We ran hybrid DFT (HSE06) on the Al2BaSi3O4N4(110) surface in Cmc21, no. 36 (top layer Ba, then N, from the bulk band edges) and found that its valence band maximum below the vacuum level is 5.4 eV.
When the PbFCl-type NdOCl(001) surface (top layer Cl, then Nd, from the bulk band edges) is calculated with hybrid DFT (HSE06) (remark: 4f levels left out), the valence band maximum below the vacuum level is 8.2 eV.
When the VO3(001) surface in C2/m, no. 12 (top layer a half-occupied layer of O, then a half-occupied layer of O and 2 O, from the bulk band edges) is calculated with r2SCAN+rVV10, the valence band maximum below the vacuum level is 7.5 eV.
When the NaTb(SO4)2·H2O(10-10) surface in P3121, no. 152 (top layer O, then 3 O, H (out of OH), a half-occupied layer of H, S, NaTbO, S, a half-occupied layer of H and OH, from the bulk band edges) is calculated with hybrid DFT (HSE06) (remark: 4f levels left out), the valence band maximum below the vacuum level is 8.7 eV.
We ran hybrid DFT (HSE06) on the HgCuAgSiS4(001) surface in I-4, no. 82 (top layer Cu (out of AgCu), then 2 S, from the bulk band edges) and found that its valence band maximum below the vacuum level is 5.8 eV.
We ran hybrid DFT (HSE06) on the (001) surface of BiTa3O9 in P21/m (ending in 2 O over Bi, from the bulk band edges) and found that its valence band maximum below the vacuum level is 7.5 eV.
When the SnZnAsP(101) surface in I212121, no. 24 (top layer a half-occupied layer of P, then Zn, from the bulk band edges) is calculated with DFT (r2SCAN), the valence band maximum below the vacuum level is 4.9 eV.
We ran hybrid DFT (HSE06) on the (130) surface of SrLaAuTe2S in Cmcm (ending in Au over S, from the bulk band edges) and found that its valence band maximum below the vacuum level is 4.6 eV.
We ran r2SCAN+U on the FeO(11-1) surface in C2/c, no. 15 (top layer O, then 2 Fe, from the bulk band edges) and found that its valence band maximum below the vacuum level is 5.8 eV.
We ran hybrid DFT (HSE06) on the Hf3SiO8(112) surface in I-42m, no. 121 (top layer 3 O, then O and Hf3Si, from the bulk band edges) and found that its valence band maximum below the vacuum level is 9.4 eV.
We ran hybrid DFT (HSE06) on the In2SrBa2O6(103) surface in I4/mmm, no. 139 (top layer Ba, then O, from the bulk band edges) and found that its valence band maximum below the vacuum level is 3.8 eV.
We ran hybrid DFT (HSE06) on the Al4Gd4O11(001) surface in Pm, no. 6 (top layer 2 O, then Gd and Al2O, from the bulk band edges) and found that its valence band maximum below the vacuum level is 4.0 eV.
When the CuBi2KS4(100) surface in Cmc21, no. 36 (top layer CuBi2KS4, then CuBi2KS4, from the bulk band edges) is calculated with DFT (r2SCAN), the valence band maximum below the vacuum level is 4.5 eV.
When the (301) surface of Ag2PdF4 in I4/mmm (ending in 2 F (out of AgF2) over Ag (out of AgF2) and Pd, from the bulk band edges) is calculated with DFT (r2SCAN), the valence band maximum below the vacuum level is 7.0 eV.
We ran DFT (r2SCAN) on the UNa2TeO7(110) surface in Ama2, no. 40 (top layer O, then O and O, from the bulk band edges) and found that its valence band maximum below the vacuum level is 7.0 eV.
We ran DFT (r2SCAN) on the (0001) surface of β-Si3N4 in P63/m (ending in Si3N4 over Si3N4, from the bulk band edges) and found that its valence band maximum below the vacuum level is 6.1 eV.
When the (100) surface of BaPr2NiO5 in Immm (ending in BaPr2NiO5 over BaPr2NiO5, from the bulk band edges) is calculated with r2SCAN+U (remark: 4f levels left out), the valence band maximum below the vacuum level is 3.9 eV.
When the ordered CuGa0.5Al0.5S2(101) surface in I-4, no. 82 (top layer Cu, then S, Cu, S and Ga, from the bulk band edges) is calculated with DFT (r2SCAN), the valence band maximum below the vacuum level is 5.3 eV.
When the Y13La3O24(21-1) surface in C2, no. 5 (top layer 2 O, then O, from the bulk band edges) is calculated with hybrid DFT (HSE06), the valence band maximum below the vacuum level is 6.5 eV.
When the (001) surface of C4H14CdCl4N2 in P21/c (ending in HCl over H, from the bulk band edges) is calculated with r2SCAN+rVV10, the valence band maximum below the vacuum level is 7.3 eV.
We ran DFT (r2SCAN) on the (101) surface of chalcopyrite CuInS2 in I-42d (ending in Cu over S, from the bulk band edges) and found that its valence band maximum below the vacuum level is 5.2 eV. In the lab, CuInS2 (I-42d) shows an ionisation energy of 5.05 eV.
When the inverse spinel In2NiS4(110) surface in Imma, no. 74 (top layer a half-occupied layer of In, then S, from the bulk band edges) is calculated with hybrid DFT (HSE06), the valence band maximum below the vacuum level is 5.9 eV.
We ran hybrid DFT (HSE06) on the Ba2Si(100) surface in Pnma, no. 62 (top layer Ba, then Ba and 2 Si, from the bulk band edges) (remark: The ionisation energy lies outside the usual range, so it may be wrong) and found that its valence band maximum below the vacuum level is 1.8 eV.
When the CuLaBaS3(101) surface in Pnma, no. 62 (top layer S, then S, from the bulk band edges) is calculated with DFT (r2SCAN), the valence band maximum below the vacuum level is 5.4 eV.
We ran DFT (r2SCAN) on the (10-10) surface of MgHgS2 in P3m1 (ending in HgS over MgS, from the bulk band edges) and found that its valence band maximum below the vacuum level is 6.3 eV.
When the (101) surface of scheelite-type YVO4 in I41/a (ending in Y over O, from the bulk band edges) is calculated with hybrid DFT (HSE06), the valence band maximum below the vacuum level is 6.9 eV.
We ran hybrid DFT (HSE06) on the (110) surface of FeF3 in Pm-3m (ending in half a plane of FeF over 2 F, from the bulk band edges) and found that its valence band maximum below the vacuum level is 11.8 eV.
When the PBr7(011) surface in Pnma, no. 62 (top layer a half-occupied layer of Br, then Br, Br, PBr, Br, Br, PBr, Br, Br, 2 Br and Br, from the bulk band edges) is calculated with r2SCAN+rVV10, the valence band maximum below the vacuum level is 6.3 eV.
When a (110)-oriented surface of galaxite (Al2MnO4) (top layer a half-occupied layer of Al, then O, from the bulk band edges) is calculated with hybrid DFT (HSE06), the valence band maximum below the vacuum level is 6.3 eV.
We ran hybrid DFT (HSE06) on a (010)-oriented surface of diopside (MgCaSi2O6) in C2/c, no. 15 (top layer a half-occupied layer of O, then Ca, from the bulk band edges) and found that its valence band maximum below the vacuum level is 8.4 eV.
When the AgSrSF(101) surface in P4/nmm, no. 129 (top layer S, then AgF, from the bulk band edges) is calculated with DFT (r2SCAN), the valence band maximum below the vacuum level is 5.4 eV.
We ran r2SCAN+rVV10 on a (0001)-oriented surface of paraguanajuatite (Bi2Se3) (top layer Se, then Bi, from the bulk band edges) and found that its valence band maximum below the vacuum level is 5.7 eV.